crystal & system & method & remark & 0 K thermochemical threshold energy [eV] \\
\hline
gas-phase ion-pair formation e⁻ + SnH2(PMe3) → SnH(PMe3)⁺ + H⁻ + e⁻ & - & PBE0-D3(BJ)//ωB97X-D3(BJ) & not checked against measurements & 7.88 \\
gas-phase dissociative electron attachment e⁻ + SiMe3(OPh) → SiMe2(OPh)⁻ + CH3 & - & r2SCAN-D4//ωB97X-D3(BJ) & not checked against measurements & 2.45 \\
gas-phase dissociative electron attachment e⁻ + MoO2(NEtMe) → MoO(NEtMe) + O⁻ & - & B2GP-PLYP-D3(BJ)//ωB97X-D3(BJ) & not checked against measurements & 5.48 \\
dissociative attachment of a free electron to CH$_{2}$SiH$_{3}$ (gas phase, products SiH$_{2}$CH$_{2}$⁻ and H) & parent molecule: silylmethyl radical & ωB97M-V//ωB97X-D3(BJ) & not checked against measurements & 2.27 \\
dissociative attachment of a free electron to (COF)$_{2}$ (gas phase, products CFCFO⁻ and O) & parent molecule: oxalyl fluoride & PBE0-D3(BJ)//ωB97X-D3(BJ) & not checked against measurements & 5.32 \\
gas-phase ion-pair formation e⁻ + WCl5(OMe2) → WCl5⁻ + Me2O⁺ + e⁻ & - & ωB97M-V//ωB97X-D3(BJ) & not checked against measurements & 7.00 \\
the gas-phase ion-pair formation e⁻ + CuH(dmap) → Cu(dmap)⁺ + H⁻ + e⁻ & dmap: 1-dimethylamino-2-propoxo & B2GP-PLYP-D3(BJ)//ωB97X-D3(BJ) & not checked against measurements & 8.76 \\
gas-phase dissociative ionization e⁻ + SeCl(NMe2) → Se(NMe2) + Cl⁺ + 2 e⁻ & - & CCSD(T)//ωB97X-D3(BJ) & not checked against measurements & 15.45 \\
the gas-phase dissociative ionization e⁻ + ZnEt2(PMe3) → ZnEt2⁺ + PMe3 + 2 e⁻ & - & ωB97M-V//ωB97X-D3(BJ) & not checked against measurements & 8.53 \\
the gas-phase dissociative electron attachment e⁻ + GeH2(CF3) → GeH2⁻ + CF3 & - & PBE0-D3(BJ)//ωB97X-D3(BJ) & not checked against measurements & 0.91 \\
process Al(CF$_{3}$)Cl$_{2}$(g) + e⁻ → Al(CF$_{3}$)Cl⁺(g, rearranged) + Cl(g) + 2e⁻ & - & PBE0-D3(BJ)//ωB97X-D3(BJ) & not checked against measurements & 11.53 \\
dissociative (e,2e) reaction of gas-phase NH$_{2}$I leading to neutral NHI and the H⁺ ion & - & r2SCAN-D4//ωB97X-D3(BJ) & not checked against measurements & 17.39 \\
gas-phase ion-pair formation e⁻ + Mg(allyl) → Mg⁺ + allyl⁻ + e⁻ & - & B2GP-PLYP-D3(BJ)//ωB97X-D3(BJ) & not checked against measurements & 7.66 \\
gas-phase dissociative ionization e⁻ + Pd(allyl)F → PdF + allyl⁺ + 2 e⁻ & - & CCSD(T)//ωB97X-D3(BJ) & not checked against measurements & 11.16 \\
the gas-phase dissociative ionization e⁻ + TiCl(OMe)3 → Ti(OMe)3⁺ + Cl + 2 e⁻ & - & ωB97M-V//ωB97X-D3(BJ) & not checked against measurements & 10.92 \\
the gas-phase dissociative electron attachment e⁻ + MoBr(CO)4 → MoBr(CO)3⁻ + CO & - & ωB97M-V//ωB97X-D3(BJ) & not checked against measurements & -2.27 \\
the gas-phase dissociative electron attachment e⁻ + i-C3F7OCH3 → CH3OC(CF3)2 + F⁻ & parent molecule: heptafluoroisopropyl methyl ether & PBE0-D3(BJ)//ωB97X-D3(BJ) & not checked against measurements & 1.31 \\
dissociative (e,2e) reaction of gas-phase GaH(PH$_{3}$) leading to neutral Ga(PH$_{3}$) and the H⁺ ion & - & PBE0-D3(BJ)//ωB97X-D3(BJ) & not checked against measurements & 16.30 \\
InF$_{2}$(CO) + F⁻ channel of DEA to gaseous InF$_{3}$(CO) & - & r2SCAN-D4//ωB97X-D3(BJ) & not checked against measurements & 1.25 \\
gas-phase MoF⁺ production via e⁻ + MoF(NH$_{2}$) → MoF⁺ + NH$_{2}$ + 2e⁻ & - & PBE0-D3(BJ)//ωB97X-D3(BJ) & not checked against measurements & 11.48 \\
SiF$_{3}$⁻ formation through loss of neutral OH in DEA to gaseous SiF$_{3}$(OH) & - & r2SCAN-D4//ωB97X-D3(BJ) & not checked against measurements & 3.54 \\
gas-phase dissociative electron attachment e⁻ + Mg(NMe2) → Mg + NMe2⁻ & - & CCSD(T)//ωB97X-D3(BJ) & not checked against measurements & 0.80 \\
AlH$_{3}$⁻ formation through loss of neutral PH$_{3}$ in DEA to gaseous AlH$_{3}$(PH$_{3}$) & - & B2GP-PLYP-D3(BJ)//ωB97X-D3(BJ) & not checked against measurements & 0.31 \\
gas-phase dissociative ionization e⁻ + AlH3(OMe2) → AlH3⁺ + Me2O + 2 e⁻ & - & B2GP-PLYP-D3(BJ)//ωB97X-D3(BJ) & not checked against measurements & 11.29 \\
gas-phase dissociative electron attachment e⁻ + IrCp(C2H4)(CO) → IrCp(C2H4)⁻ + CO & - & r2SCAN-D4//ωB97X-D3(BJ) & not checked against measurements & 2.02 \\
gas-phase dissociative ionization e⁻ + Si(O)MeCl → Si(O)Me + Cl⁺ + 2 e⁻ & - & r2SCAN-D4//ωB97X-D3(BJ) & not checked against measurements & 17.53 \\
the gas-phase ion-pair formation e⁻ + SiCl2(NMe2) → SiCl(NMe2)⁺ + Cl⁻ + e⁻ & - & B2GP-PLYP-D3(BJ)//ωB97X-D3(BJ) & not checked against measurements & 7.63 \\
the gas-phase dissociative electron attachment e⁻ + TaO(OMe) → Ta(OMe)⁻ + O & - & B2GP-PLYP-D3(BJ)//ωB97X-D3(BJ) & not checked against measurements & 8.05 \\
the gas-phase dissociative electron attachment e⁻ + SiF2(NH2)2 → SiF(NH2)2⁻ + F & - & CCSD(T)//ωB97X-D3(BJ) & not checked against measurements & 5.97 \\
dissociative (e,2e) ionization of gas-phase V(NH$_{2}$)$_{3}$ to NH$_{2}$⁺ and neutral V(NH$_{2}$)$_{2}$ & - & B2GP-PLYP-D3(BJ)//ωB97X-D3(BJ) & not checked against measurements & 14.49 \\
gas-phase dissociative ionization e⁻ + SiF(NHMe) → SiF⁺ + NHMe + 2 e⁻ & - & B2GP-PLYP-D3(BJ)//ωB97X-D3(BJ) & not checked against measurements & 11.71 \\
the gas-phase dissociative electron attachment e⁻ + XeF2 → XeF + F⁻ & - & ωB97M-V//ωB97X-D3(BJ) & not checked against measurements & -1.12 \\